Simulation summary

Crystal, Space group, System, Method, Remark, Result
NZr, Fm-3m, Cr in an interstitial position (Cr_i), optB86b-vdW on r²SCAN geometries, not checked against measurements, solution energy of Cr relative to bulk Cr 7.35 eV
amorphous In-Zn oxide (In:Zn = 2:1), -, "In atom (bonded to 5 O at 2.04 to 2.24 Å), defect-free, quenched sample 4", r²SCAN, "such values missed their lab check, which had only other elements; a learned potential made the glass; the sign means little, as η is near 1", nuclear quadrupole interaction constant C_Q(¹¹⁵In) -235 MHz; EFG asymmetry parameter η 0.96
CaMgSi2O6 glass, -, "reaction Si-O + NH3 → Si-NH2 + H-O of one molecule with one Si-O bond, for one 1.7 Å Si–O bond chosen for its low-energy transition state, attacked Si coordinated by 5 O, leaving O by 2 Si, Si–O–Si angle 126°", rev-vdW-DF2 on r²SCAN+rVV10 geometries, not checked against measurements; a learned potential made the glass; other bonds change too; the search is unsure in glasses with a metal, energy of the molecular precursor state relative to the gas-phase molecule plus the empty glass 0.68 eV
"(Si, Ce)-codoped t-HfO2 (P42/nmc) with dopants on 3.12% and 3.12% of cation sites, respectively", -, "σ = 0, single SQS configuration, Hf30SiCeO64", r²SCAN, "the same calculation in r2SCAN+rVV10 missed its lab check; the tetragonal cell is distorted, and is tetragonal only on average", direction-averaged clamped-strain static permittivity 28.3; lowest principal static κ at fixed strain 18.9; intermediate principal static dielectric constant at constant strain 30.0; highest principal component of the static clamped-strain permittivity 35.9
glassy AlOF, -, "ligand transfer F* + Al(C2H5)3 → C2H5* + AlF(C2H5)2, which hands C2H5 to a top Al atom (originally bonded to 4 F and 2 O), 1.39 nm² supercell", rev-vdW-DF2//r²SCAN+rVV10, r2SCAN+rVV10 missed its lab check on barriers; a higher saddle may lie on the way; a lower path may exist; a more strongly bound state lies off this path; one site of one small amorphous model; the saddle may be that of another motion; the starting site has a lower form, "maximum energy climb along the path through desorption, from any state to a later one 1.37 eV"
GaF3(01-12) with one added GaF3 unit, -, "ligand transfer F* + Hacac → acac* + HF, which hands acac to the added Ga atom (originally bonded to 6 F), 2.01 nm² cell", ωB97M-V//r²SCAN+rVV10, not checked against measurements; the product has a lower form, reaction energy at infinite separation of both reactants and products -0.67 eV; desorption energy of the gaseous reaction product 0.30 eV
mono-H-terminated Si(100)-(2×1) (one H bonded to each dimer atom), -, "etch step (*Si)2(*SiH)SiH + H2O(g) + H2O(g) → (*Si)2SiH(OH) + *SiH2 + H2O(g) (H2O breaking the Si-Si dimer bond, with a second H2O as the proton's relay), 1.18 nm² supercell", transition-state theory on rev-vdW-DF2//r²SCAN+rVV10, r2SCAN+rVV10 missed its lab check on barriers, "lg(k/s⁻¹) at 25 °C, reactant already adsorbed -7.7; lg(k/s⁻¹) at 250 °C, reactant already adsorbed 0.1; lg(k/s⁻¹) at 600 °C, reactant already adsorbed 4.1"
initially clean bixbyite Y2O3(111) after adsorption of 3.1 HBr/nm², -, 1.94 nm² supercell, r²SCAN+rVV10, "a rebuilt layer, which a real surface needn't reach", surface-modification-induced change in vacuum level relative to the electrostatic potential at the slab center 0.44 eV
Si4O5N2 glass, -, "reaction Si-N + HCl → Si-Cl + H-N of one molecule with one Si-N bond, one site selected as typical, initial bond length 1.73 Å, attacked Si linked to 2 O and 2 N, leaving-group N to 3 Si at 107° and 129° to the bond being broken", PBE0-D3(BJ) on r²SCAN+rVV10 geometries, a learned potential made the glass; the attacked bond doesn't fully break, "computed Eg (Γ point, TS) 5.87 eV; computed Γ-point electronic gap of the cell in the reaction's final state 6.18 eV"
bilayer of H-MoSTe (S-Mo-Te from the bottom) with its upper layer shifted 7/12 of the cell's long diagonal from AbA AbA stacking, -, "sites lettered from the bottom, anions in capitals, AbA BcB is at 1/3", r²SCAN+rVV10, "not checked against measurements; rough, as the gap is nearly or fully closed", total energy referenced to the AbA BcB-stacked structure 20.21 meV per unit cell; perpendicular distance between facing atomic planes of neighbouring layers 3.409 Å; electrostatic potential difference (vacuum above minus vacuum below) 2607.5 mV
transition state of the gas-phase ligand exchange MoH2Cp2 + Al(N(CH3)2)3 → MoH(N(CH3)2)Cp2 + AlH(N(CH3)2)2, -, along the singlet reaction coordinate, ωB97X-D3(BJ), -, incipient Al–H bond distance 1.62 Å; BO_Mayer(Al–H) of the forming bond 0.76
rutile O2Ti, -, "Cr substitutional on Ti (CrTi), charge -1, spin 3/2, about D2h symmetry, nucleus: O with 2 Ti at 1.89 to 1.94 Å and 1 Cr at 1.98 Å, 1.98 Å from the atom with the most spin, mean of 4 alike", HSE06, -, "isotropic ¹⁷O HFCC 2.57 MHz; axial component of the ¹⁷O hyperfine tensor, (A∥ − A_iso)/2 1.14 MHz; nuclear quadrupole coupling constant of ¹⁷O 2.20 MHz; EFG asymmetry parameter η 0.87; N↑ − N↓ in the atom's Voronoi cell 0.017 electrons; net s-electron spin within the atom's projector augmented-wave sphere -0.001 electrons"